Simulation summary

bixbyite In2O3 in No. 206, point defect Zn_In, In(C2) site, +3 charge state, 2 unpaired electrons, without free-carrier scattering, defect density 1×10^20 cm^-3 / HSE06 (partly with r2SCAN force constants) + T-matrix and Boltzmann transport (remark: the same calculation in r2SCAN missed its lab check on dopants that give free carriers; the defect's scattering is probably a little low; leaves out scattering by the defect's spin or reorientation; rough, as an atom is too loosely held to be harmonic) / average phonon-defect scattering rate at 0.5 THz 0.32 ns⁻¹ / average phonon-defect scattering rate at 1 THz 7.9 ns⁻¹ / average phonon-defect scattering rate at 1.5 THz 110 ns⁻¹ / average phonon-defect scattering rate at 2 THz 64 ns⁻¹ / average phonon-defect scattering rate at 3 THz 110 ns⁻¹ / average phonon-defect scattering rate at 4 THz 120 ns⁻¹
AlN, point defect Au_i, charge state +1, free-carrier scattering neglected, defect concentration 1 × 10²⁰ cm⁻³ / HSE06 (partly with r2SCAN force constants) + T-matrix and Boltzmann transport (remark: the same calculation in r2SCAN missed its lab check on dopants that give free carriers; the defect's scattering is probably a little low; rough, as an atom is too loosely held to be harmonic) / average phonon-defect scattering rate at 2 THz 21 ns⁻¹ / average phonon-defect scattering rate at 3 THz 140 ns⁻¹ / average phonon-defect scattering rate at 4 THz 170 ns⁻¹ / average phonon-defect scattering rate at 6 THz 130 ns⁻¹ / average phonon-defect scattering rate at 8 THz 160 ns⁻¹ / average phonon-defect scattering rate at 12 THz 210 ns⁻¹
zincblende BP, point defect La_B, 1E20 defects/cm3, defect charge +1 e, 1 unpaired e⁻, La relaxed away from the ideal site, free-carrier scattering not included / PBEsol (partly with r2SCAN force constants) + T-matrix and Boltzmann transport (remark: the same calculation in r2SCAN missed its lab check on dopants that give free carriers; leaves out scattering by the defect's spin or reorientation; rough, as its electronic state depends on the k-points; sensitive to a small gap between the defect's levels) / average phonon-defect scattering rate at 1.5 THz 12 ns⁻¹ / average phonon-defect scattering rate at 2 THz 47 ns⁻¹ / average phonon-defect scattering rate at 3 THz 260 ns⁻¹ / average phonon-defect scattering rate at 4 THz 56 ns⁻¹ / average phonon-defect scattering rate at 6 THz 140 ns⁻¹ / average phonon-defect scattering rate at 8 THz 160 ns⁻¹
ZnInGaO4 in R3m, Ta on Zn's site, ordered model, charge +3, no free-carrier scattering, 1e20 defects/cm³ / PBEsol (partly with r2SCAN force constants) + T-matrix and Boltzmann transport (remark: the same calculation in r2SCAN missed its lab check on dopants that give free carriers; the defect's scattering is probably a little low; the real, disordered material conducts heat much less well) / average phonon-defect scattering rate at 0.5 THz 0.073 ns⁻¹ / average phonon-defect scattering rate at 1 THz 1.7 ns⁻¹
SeZn, point defect F_Se, q = +1, F relaxed off-site, no electron–phonon scattering, defect density 1e20 cm⁻³ / PBEsol (partly with r2SCAN force constants) + T-matrix and Boltzmann transport (remark: the same calculation in r2SCAN missed its lab check on dopants that give free carriers; the defect's scattering is probably a little low; rough, as a distortion around the defect is nearly unstable) / average phonon-defect scattering rate at 0.5 THz 0.71 ns⁻¹ / average phonon-defect scattering rate at 1 THz 38 ns⁻¹ / average phonon-defect scattering rate at 1.5 THz 74 ns⁻¹ / average phonon-defect scattering rate at 2 THz 60 ns⁻¹ / average phonon-defect scattering rate at 3 THz 65 ns⁻¹
OZn, point defect Ce_Zn, charge state +2, free-carrier scattering neglected, defect concentration 1 × 10²⁰ cm⁻³ / r2SCAN + T-matrix and Boltzmann transport (remark: this method missed its lab check on dopants that give free carriers; the defect's scattering is probably a little low) / average phonon-defect scattering rate at 1.5 THz 150 ns⁻¹ / average phonon-defect scattering rate at 2 THz 120 ns⁻¹ / average phonon-defect scattering rate at 3 THz 77 ns⁻¹ / average phonon-defect scattering rate at 4 THz 61 ns⁻¹
rutile O2Sn, point defect Cr_Sn, neutral defect with 2 unpaired electrons, concentration 1 × 10²⁰ cm⁻³ / HSE06 (partly with r2SCAN force constants) + T-matrix and Boltzmann transport (remark: the same calculation in r2SCAN missed its lab check; leaves out scattering by the defect's spin or reorientation) / average phonon-defect scattering rate at 1.5 THz 0.76 ns⁻¹ / average phonon-defect scattering rate at 2 THz 2.3 ns⁻¹ / average phonon-defect scattering rate at 3 THz 9.9 ns⁻¹ / average phonon-defect scattering rate at 4 THz 40 ns⁻¹ / average phonon-defect scattering rate at 6 THz 69 ns⁻¹ / average phonon-defect scattering rate at 8 THz 94 ns⁻¹
β-N4Si3, point defect Sr_Si, 1×10²⁰ cm⁻³ defects in the -2 charge state, Sr displaced on relaxation into an interstitial–vacancy-like pair, without phonon–carrier scattering / r2SCAN + T-matrix and Boltzmann transport (remark: this method missed its lab check on dopants that give free carriers; the defect's scattering is probably a little low; this method makes the pure crystal's conductivity far too high) / average phonon-defect scattering rate at 2 THz 3.7 ns⁻¹ / average phonon-defect scattering rate at 3 THz 90 ns⁻¹ / average phonon-defect scattering rate at 4 THz 150 ns⁻¹ / average phonon-defect scattering rate at 6 THz 170 ns⁻¹ / average phonon-defect scattering rate at 8 THz 240 ns⁻¹ / average phonon-defect scattering rate at 12 THz 200 ns⁻¹
wurtzite BeO in P63mc, As on O's site, neutral, 1 unpaired electron, 1e20 defects/cm³ / r2SCAN + T-matrix and Boltzmann transport (remark: this method missed its lab check; leaves out scattering by the defect's spin or reorientation) / average phonon-defect scattering rate at 3 THz 22 ns⁻¹ / average phonon-defect scattering rate at 4 THz 220 ns⁻¹ / average phonon-defect scattering rate at 6 THz 330 ns⁻¹ / average phonon-defect scattering rate at 8 THz 210 ns⁻¹ / average phonon-defect scattering rate at 12 THz 160 ns⁻¹ / average phonon-defect scattering rate at 16 THz 190 ns⁻¹
α-Al2O3 in No. 167, point defect N_i, charge state +3, free-carrier scattering neglected, defect concentration 1 × 10²⁰ cm⁻³ / r2SCAN + T-matrix and Boltzmann transport (remark: this method missed its lab check on dopants that give free carriers; the defect's scattering is probably a little low) / average phonon-defect scattering rate at 2 THz 1.6 ns⁻¹ / average phonon-defect scattering rate at 3 THz 9.3 ns⁻¹ / average phonon-defect scattering rate at 4 THz 37 ns⁻¹ / average phonon-defect scattering rate at 6 THz 290 ns⁻¹ / average phonon-defect scattering rate at 8 THz 270 ns⁻¹ / average phonon-defect scattering rate at 12 THz 250 ns⁻¹
AsGa, point defect W_Ga, charge-neutral paramagnetic centers with 1 unpaired electron, N_def = 1×10^20 cm^-3 / r2SCAN + T-matrix and Boltzmann transport (remark: this method missed its lab check; leaves out scattering by the defect's spin or reorientation; rough, as the forces aren't linear in the displacement; the force constants are rough; sensitive to a small gap between the defect's levels) / average phonon-defect scattering rate at 0.5 THz 0.068 ns⁻¹ / average phonon-defect scattering rate at 1 THz 1.1 ns⁻¹ / average phonon-defect scattering rate at 1.5 THz 11 ns⁻¹ / average phonon-defect scattering rate at 2 THz 65 ns⁻¹ / average phonon-defect scattering rate at 3 THz 43 ns⁻¹ / average phonon-defect scattering rate at 4 THz 13 ns⁻¹
MgO in Fm-3m, Bi on Mg's site, charge +3, no free-carrier scattering, 1e20 defects/cm³ / PBEsol (partly with r2SCAN force constants) + T-matrix and Boltzmann transport (remark: the same calculation in r2SCAN missed its lab check on dopants that give free carriers; the defect's scattering is probably a little low) / average phonon-defect scattering rate at 2 THz 9.7 ns⁻¹ / average phonon-defect scattering rate at 3 THz 160 ns⁻¹ / average phonon-defect scattering rate at 4 THz 430 ns⁻¹ / average phonon-defect scattering rate at 6 THz 110 ns⁻¹ / average phonon-defect scattering rate at 8 THz 150 ns⁻¹ / average phonon-defect scattering rate at 12 THz 260 ns⁻¹
3C-SiC in F-43m, Cr on C's site, charge +2, 2 unpaired electrons, Cr relaxed off the site, like an interstitial beside a vacancy, no free-carrier scattering, 1e20 defects/cm³ / PBEsol (partly with r2SCAN force constants) + T-matrix and Boltzmann transport (remark: the same calculation in r2SCAN missed its lab check on dopants that give free carriers; the defect's scattering is probably a little low; leaves out scattering by the defect's spin or reorientation; from a small supercell, whose images affect the defect strongly; the force constants are rough; sensitive to a small gap between the defect's levels) / average phonon-defect scattering rate at 2 THz 3.6 ns⁻¹ / average phonon-defect scattering rate at 3 THz 340 ns⁻¹ / average phonon-defect scattering rate at 4 THz 72 ns⁻¹ / average phonon-defect scattering rate at 6 THz 260 ns⁻¹ / average phonon-defect scattering rate at 8 THz 240 ns⁻¹ / average phonon-defect scattering rate at 12 THz 220 ns⁻¹
TeZn, point defect H_Te, 1×10²⁰ cm⁻³ defects in the +1 charge state, H displaced on relaxation into an interstitial–vacancy-like pair, without phonon–carrier scattering / HSE06 (partly with r2SCAN force constants) + T-matrix and Boltzmann transport (remark: the same calculation in r2SCAN missed its lab check on dopants that give free carriers; the defect's scattering is probably a little low) / average phonon-defect scattering rate at 0.5 THz 0.75 ns⁻¹ / average phonon-defect scattering rate at 1 THz 23 ns⁻¹ / average phonon-defect scattering rate at 1.5 THz 80 ns⁻¹ / average phonon-defect scattering rate at 2 THz 84 ns⁻¹
beta-Ga2O3 in C2/m, Nb on Ga's site, octahedral Ga site, charge +1, 1 unpaired electron, no free-carrier scattering, 1e20 defects/cm³ / PBEsol (partly with r2SCAN force constants) + T-matrix and Boltzmann transport (remark: the same calculation in r2SCAN missed its lab check on dopants that give free carriers; the defect's scattering is probably a little low; leaves out scattering by the defect's spin or reorientation; the longest shear waves are probably too slow) / average phonon-defect scattering rate at 1 THz 0.13 ns⁻¹
monoclinic O2Zr in No. 14, oxygen vacancies, CN = 3 O site, neutral, 1e20 defects per cm³ / PBEsol (partly with r2SCAN force constants) + T-matrix and Boltzmann transport (remark: the same calculation in r2SCAN missed its lab check; the change in the bonds probably reaches beyond the atoms calculated; the host's anharmonic force constants fit less well than usual; a lower structure may have been missed; this charge state may not be the stable one) / average phonon-defect scattering rate at 1.5 THz 1.5 ns⁻¹ / average phonon-defect scattering rate at 2 THz 5.3 ns⁻¹ / average phonon-defect scattering rate at 3 THz 56 ns⁻¹ / average phonon-defect scattering rate at 4 THz 57 ns⁻¹ / average phonon-defect scattering rate at 6 THz 64 ns⁻¹ / average phonon-defect scattering rate at 8 THz 71 ns⁻¹
Si, point defect Rh_Si, charge state -1, free-carrier scattering neglected, defect concentration 1 × 10²⁰ cm⁻³ / r2SCAN + T-matrix and Boltzmann transport (remark: this method missed its lab check on dopants that give free carriers; rough, as its electronic state depends on the k-points; its structure depends on the supercell's size) / average phonon-defect scattering rate at 1 THz 3.0 ns⁻¹ / average phonon-defect scattering rate at 1.5 THz 39 ns⁻¹ / average phonon-defect scattering rate at 2 THz 600 ns⁻¹ / average phonon-defect scattering rate at 3 THz 290 ns⁻¹ / average phonon-defect scattering rate at 4 THz 160 ns⁻¹ / average phonon-defect scattering rate at 6 THz 120 ns⁻¹
zinc-blende InP in F-43m, K on In's site, charge -2, K relaxed off the site, no free-carrier scattering, 1e20 defects/cm³ / PBEsol (partly with r2SCAN force constants) + T-matrix and Boltzmann transport (remark: the same calculation in r2SCAN missed its lab check on dopants that give free carriers; the defect's scattering is probably a little low) / average phonon-defect scattering rate at 0.5 THz 0.41 ns⁻¹ / average phonon-defect scattering rate at 1 THz 18 ns⁻¹ / average phonon-defect scattering rate at 1.5 THz 110 ns⁻¹ / average phonon-defect scattering rate at 2 THz 76 ns⁻¹ / average phonon-defect scattering rate at 3 THz 180 ns⁻¹